DFT results

| Compound | Symmetry | System | Theory | Result |
|---|---|---|---|---|
| LuFeNO | P4/mmm | - | DFT-HSE06 | elastic modulus C<sub>44</sub> 84.82 GPa; largest local magnetic moment (spin contribution) 3.558 μB; VRH Poisson's ratio 0.255; speed of sound (longitudinal, polycrystalline) 5.864 km/s; aggregate shear-wave velocity V<sub>S</sub> 3.364 km/s; elastic-constant Debye temperature T<sub>D</sub> 484.6 K |
| tetragonal TaV<sub>2</sub>Nb<sub>2</sub>Si<sub>10</sub> | No. 139 | - | MACE-MPA-0 (machine-learned potential) | elastic modulus C<sub>44</sub> 137.3 GPa; VRH Poisson's ratio 0.268; speed of sound (longitudinal, polycrystalline) 7.563 km/s; aggregate shear-wave velocity V<sub>S</sub> 4.255 km/s; elastic-constant Debye temperature T<sub>D</sub> 587.4 K |
| hexagonal GdCuIn | No. 189 | - | SevenNet-l3i5 (machine-learned potential) | elastic modulus C<sub>44</sub> 33.03 GPa; VRH Poisson's ratio 0.381; speed of sound (longitudinal, polycrystalline) 3.337 km/s; aggregate shear-wave velocity V<sub>S</sub> 1.462 km/s; elastic-constant Debye temperature T<sub>D</sub> 176.1 K |
| tetragonal EuCu<sub>4</sub>P<sub>3</sub> | No. 123 | - | SevenNet-0 (machine-learned potential) | elastic modulus C<sub>44</sub> 37.32 GPa; VRH Poisson's ratio 0.343; speed of sound (longitudinal, polycrystalline) 4.239 km/s; aggregate shear-wave velocity V<sub>S</sub> 2.071 km/s; elastic-constant Debye temperature T<sub>D</sub> 280.0 K |
| Ge2Sn2STe3 | P4/mmm | - | DFT-PBEsol | elastic modulus C<sub>44</sub> 13.22 GPa; VRH Poisson's ratio 0.272; speed of sound (longitudinal, polycrystalline) 3.868 km/s; aggregate shear-wave velocity V<sub>S</sub> 2.167 km/s; elastic-constant Debye temperature T<sub>D</sub> 240.3 K |
| LuCu6N8 | Fm-3m | - | DFT-r2SCAN | elastic modulus C<sub>44</sub> 39.04 GPa; largest local magnetic moment (spin contribution) 0.359 μB; VRH Poisson's ratio 0.391; speed of sound (longitudinal, polycrystalline) 5.838 km/s; aggregate shear-wave velocity V<sub>S</sub> 2.469 km/s; elastic-constant Debye temperature T<sub>D</sub> 357.2 K |
| tetragonal Mn<sub>3</sub>CoNi<sub>12</sub> | No. 123 | - | MEAM (force field) | elastic modulus C<sub>44</sub> 100.9 GPa; VRH Poisson's ratio 0.315; speed of sound (longitudinal, polycrystalline) 5.730 km/s; aggregate shear-wave velocity V<sub>S</sub> 2.981 km/s; elastic-constant Debye temperature T<sub>D</sub> 443.7 K |
| Tl4Se5Te | I4/m | - | SevenNet-l3i5 (machine-learned potential) | elastic modulus C<sub>44</sub> 8.10 GPa; VRH Poisson's ratio 0.308; speed of sound (longitudinal, polycrystalline) 2.388 km/s; aggregate shear-wave velocity V<sub>S</sub> 1.258 km/s; elastic-constant Debye temperature T<sub>D</sub> 135.7 K |
| tetragonal SrRh<sub>2</sub>Si<sub>2</sub> | No. 139 | - | PET-OMat-S (machine-learned potential) | elastic modulus C<sub>44</sub> 70.33 GPa; largest normal-mode wavenumber at the simulation cell's Brillouin-zone center 342.4 cm^-1; VRH Poisson's ratio 0.193; speed of sound (longitudinal, polycrystalline) 5.036 km/s; aggregate shear-wave velocity V<sub>S</sub> 3.107 km/s; elastic-constant Debye temperature T<sub>D</sub> 387.6 K |
| cubic TaRu<sub>3</sub> | No. 221 | - | HISS | elastic modulus C<sub>44</sub> 201.1 GPa; VRH Poisson's ratio 0.329; speed of sound (longitudinal, polycrystalline) 5.917 km/s; aggregate shear-wave velocity V<sub>S</sub> 2.984 km/s; elastic-constant Debye temperature T<sub>D</sub> 411.9 K |
| CsScMnI6 | P312 | - | PET-OMat-S (machine-learned potential) | elastic modulus C<sub>44</sub> 3.93 GPa; VRH Poisson's ratio 0.307; speed of sound (longitudinal, polycrystalline) 2.053 km/s; aggregate shear-wave velocity V<sub>S</sub> 1.083 km/s; elastic-constant Debye temperature T<sub>D</sub> 99.06 K |
| tetragonal Ir<sub>5</sub>CoAl<sub>4</sub> | No. 123 | - | PET-OMat-S (machine-learned potential) | elastic modulus C<sub>44</sub> 135.2 GPa; VRH Poisson's ratio 0.292; speed of sound (longitudinal, polycrystalline) 5.231 km/s; aggregate shear-wave velocity V<sub>S</sub> 2.833 km/s; elastic-constant Debye temperature T<sub>D</sub> 394.4 K |
| rhombohedral ordered Hf<sub>0.25</sub>Zr<sub>0.75</sub>S<sub>1.5</sub>Se<sub>0.5</sub> | No. 166 | - | DFT-PBEsol | elastic modulus C<sub>44</sub> 26.63 GPa; VRH Poisson's ratio 0.231; speed of sound (longitudinal, polycrystalline) 4.026 km/s; aggregate shear-wave velocity V<sub>S</sub> 2.381 km/s; elastic-constant Debye temperature T<sub>D</sub> 275.6 K |
| BaRuSbO6 | P312 | - | SevenNet-0 (machine-learned potential) | elastic modulus C<sub>44</sub> 29.51 GPa; VRH Poisson's ratio 0.339; speed of sound (longitudinal, polycrystalline) 4.838 km/s; aggregate shear-wave velocity V<sub>S</sub> 2.390 km/s; elastic-constant Debye temperature T<sub>D</sub> 317.1 K |
| cubic Na<sub>3</sub>N | No. 221 | - | WC | elastic modulus C<sub>44</sub> 7.19 GPa; VRH Poisson's ratio 0.281; speed of sound (longitudinal, polycrystalline) 5.627 km/s; aggregate shear-wave velocity V<sub>S</sub> 3.107 km/s; elastic-constant Debye temperature T<sub>D</sub> 347.3 K |
| rhombohedral MgZnPt<sub>3</sub>Si | No. 160 | - | PET-OMAD-S (machine-learned potential) | elastic modulus C<sub>44</sub> 29.08 GPa; VRH Poisson's ratio 0.351; speed of sound (longitudinal, polycrystalline) 4.388 km/s; aggregate shear-wave velocity V<sub>S</sub> 2.101 km/s; elastic-constant Debye temperature T<sub>D</sub> 281.9 K |
| tetragonal Pb<sub>3</sub>MgSe<sub>4</sub> | No. 139 | - | MACE-MPA-0 (machine-learned potential) | elastic modulus C<sub>44</sub> 14.04 GPa; VRH Poisson's ratio 0.298; speed of sound (longitudinal, polycrystalline) 3.260 km/s; aggregate shear-wave velocity V<sub>S</sub> 1.750 km/s; elastic-constant Debye temperature T<sub>D</sub> 191.2 K |
| tetragonal W<sub>4</sub>Mo<sub>3</sub> | No. 139 | - | PET-MAD-S 1.6 (machine-learned potential) | elastic modulus C<sub>44</sub> 107.9 GPa; VRH Poisson's ratio 0.281; speed of sound (longitudinal, polycrystalline) 4.875 km/s; aggregate shear-wave velocity V<sub>S</sub> 2.690 km/s; elastic-constant Debye temperature T<sub>D</sub> 354.9 K |
| Ba4Pd2Au | R-3m | - | PET-OMAD-S (machine-learned potential) | elastic modulus C<sub>44</sub> 15.06 GPa; VRH Poisson's ratio 0.340; speed of sound (longitudinal, polycrystalline) 2.499 km/s; aggregate shear-wave velocity V<sub>S</sub> 1.230 km/s; elastic-constant Debye temperature T<sub>D</sub> 128.9 K |
| cubic LiNbRhIn | No. 216 | - | DFT-r2SCAN | elastic modulus C<sub>44</sub> 91.07 GPa; VRH Poisson's ratio 0.297; speed of sound (longitudinal, polycrystalline) 5.377 km/s; aggregate shear-wave velocity V<sub>S</sub> 2.887 km/s; elastic-constant Debye temperature T<sub>D</sub> 383.2 K |
| trigonal Bi<sub>2</sub>CF<sub>2</sub> | No. 164 | on the lattice of Y2CF2 | DFT-PBEsol | elastic modulus C<sub>44</sub> 70.11 GPa; VRH Poisson's ratio 0.388; speed of sound (longitudinal, polycrystalline) 4.740 km/s; aggregate shear-wave velocity V<sub>S</sub> 2.026 km/s; elastic-constant Debye temperature T<sub>D</sub> 280.1 K |
| cubic Li<sub>4</sub>HF<sub>3</sub> | No. 221 | - | DFT-PBEsol | elastic modulus C<sub>44</sub> 57.71 GPa; VRH Poisson's ratio 0.189; speed of sound (longitudinal, polycrystalline) 7.580 km/s; aggregate shear-wave velocity V<sub>S</sub> 4.697 km/s; elastic-constant Debye temperature T<sub>D</sub> 769.3 K |
| Al6PAs5 | R3 | - | MACE-MPA-0 (machine-learned potential) | elastic modulus C<sub>44</sub> 29.35 GPa; VRH Poisson's ratio 0.321; hardness (Vickers, empirical estimate) 5.276 GPa; speed of sound (longitudinal, polycrystalline) 6.241 km/s; aggregate shear-wave velocity V<sub>S</sub> 3.203 km/s; elastic-constant Debye temperature T<sub>D</sub> 375.2 K |
| HfMo3N2 | P4mm | - | PET-OMat-S (machine-learned potential) | elastic modulus C<sub>44</sub> 109.7 GPa; VRH Poisson's ratio 0.294; speed of sound (longitudinal, polycrystalline) 6.261 km/s; aggregate shear-wave velocity V<sub>S</sub> 3.379 km/s; elastic-constant Debye temperature T<sub>D</sub> 482.2 K |